* CsRbAl₂As₂O₇ (#44): DFT-LDA (remark: doubtful) reciprocal of the direction-averaged inverse hole effective mass 2.993 m₀
* MoReS₄ (molybdenum rhenium sulfide) (#12): DFT (PBE) DOS within ~0.4 eV of E_F 0.413 states/eV per atom
* NiCo₂SiGe(11-20) surface (#187), 3.8 Å film: DFT (PBE) ⟨d_NN⟩ 2.297 Å, film thickness t from the outermost nuclear positions 2.572 Å, shortest interatomic contact 2.273 Å
* Li-La-In-Ga compound LiLaIn₃Ga₃ (#115): revPBE+D3(BJ) (remark: doubtful: it includes the strain energy of another functional's geometry) mixing enthalpy with respect to P4/mmm LiLaIn₆ and P4/mmm LiLaGa₆ 21.79 meV atom⁻¹
* TaW₃S₇Se (#156): PBE+D3(BJ) cell length a 3.205 Å, unit-cell edge length c 24.30 Å
* W-Ni compound WNi (#123), (110) surface plane, 11.3 Å film: PET-OMat-S (machine-learned potential) E_surf 2.7 J m-2
* TiMoSi₂ (titanium molybdenum silicide) (#11), (010) surface plane, 8.0 Å film: DFT (PBE) DOS within ~0.2 eV of E_F 0.810 states/eV per atom
* anti-CdI2-type dititanium oxide(10-10) surface (#164), 7.7 Å film: DFT (PBEsol) ⟨d_NN⟩ 2.036 Å, film thickness t from the outermost nuclear positions 6.387 Å, shortest interatomic contact 1.977 Å
* Al₂PCl (#31): SevenNet-0+D3(BJ) (machine-learned potential) volume 24 Å3/atom
* W₂MoS₃Se₃ (#8), sheet, 2 layers: MACE-MPA-0+D3(BJ) (machine-learned potential) cleavage energy 0.5 J m-2
* Co-Cu compound CoCu (#187): RPBE DOS within ~0.2 eV of E_F 0.950 states/eV per atom, mean Fermi speed 3.253 10⁵ m/s, spin polarization near the Fermi level -65.11 %, largest on-site spin moment 1.568 Bohr magnetons
* CuFeTi₂O₆ (copper iron titanium oxide) (#146), gallium substitutional on titanium (Ga_Ti) (site 2 of 2), 1 in 8: DFT (PBEsol) cell length a 5.036 Å, unit-cell edge length c 13.79 Å, avg. dopant–NN distance (6 neighbors) 2.012 Å, volume change per atom -0.287 %
* ordered Cd₀.₇₅Zn₀.₂₅Te (#38): DFT (r2SCAN) cell length a 4.550 Å, b-axis length 9.123 Å, unit-cell edge length c 12.92 Å, mass density 5.656 g/cm³, ⟨d_NN⟩ 2.747 Å, average bond length from Te to its 4 closest atoms 2.794 Å
* SnS₂ (tin disulfide) (#137): PBE+D3(BJ) cell length a 3.770 Å, unit-cell edge length c 10.73 Å, mass density 3.979 g/cm³, ⟨d_NN⟩ 2.430 Å, average bond length from Sn to its 4 closest atoms 2.430 Å; vs expt.: SnS2 (hexagonal, P-3m1): density 4.5 g/cm³
* ordered Ba₀.₅Sr₀.₅Ti₀.₅Hf₀.₅O₃ (#82): RPBE calculated electronic band gap 2.7 eV
* rock-salt ZrN (Fm-3m): DFT-LDA DOS within ~0.2 eV of E_F 0.322 states/eV per atom, mean Fermi speed 10.52 10⁵ m/s